Computed values

At the HSE level, nitrogen substituting for oxygen together with added hydrogen near the amorphous Al$_{2}$O$_{3}$/amorphous In$_{3}$GaZn$_{2}$O$_{8}$ interface (in the amorphous In$_{3}$GaZn$_{2}$O$_{8}$, 0.1 Å away from interface 1) (remark: one site in one model; includes a wider rearrangement of the stack; its depth differs with its charge; the passivant doesn't stay bonded at the defect; not checked against measurements) shows a binding energy (positive if bound) relative to interstitial H 5.3 Å into the amorphous In3GaZn2O8 (Fermi level at mid-gap of amorphous In3GaZn2O8) of -1.05 eV.